Computed values

With HSE06+D3(BJ), we obtain for Pd1 S4 Se2 Ta2 (C2/m, monoclinic) a calculated VBM–CBM gap of 0.0 eV. Calculations on Mg1 Pd5 (Cmmm, orthorhombic) with vdW-DF-cx yield a volume of 15 Å3/atom.